Calculated properties

| Compound | Symmetry | System | Functional | Remark | Result |
|---|---|---|---|---|---|
| Sr2AgAu5Ga8 | I4mm | - | MACE-MPA-0 (machine-learned potential) | - | compression modulus 62 GPa |
| Ti3AlO | Cmcm | - | MS-B86bl | doubtful: it includes the strain energy of another functional's geometry | ΔHf -1.24 eV atom⁻¹ |
| LuLi2KSb2 | P-3m1 | - | PET-OMAD-S (machine-learned potential) | - | volume 26.3 Å³ per atom |
| In3PdZr12 | P4/mmm | - | HSEsol | - | electronic density of states near the Fermi level (within about 0.4 eV) 0.814 states/eV per atom |
| B-niobia | C2/c | Ga(Nb), site fraction 1/8 | HSE | - | energy of substitution 7.63 eV |
| Pt2Pd7 | P-62m | - | r2SCAN+SOC | - | electronic density of states near the Fermi level (within about 0.4 eV) 1.581 states/eV per atom |
| Nb6Ti2Zr | C2/m | (001) facet, thickness t = 14.0 Å | EV93 | - | electronic density of states near the Fermi level (within about 0.2 eV) 1.600 states/eV per atom |
| Al2In3NP4 | Cm | (010) facet, thickness t = 5.9 Å | r²SCAN | - | electron affinity χ 4.41 eV |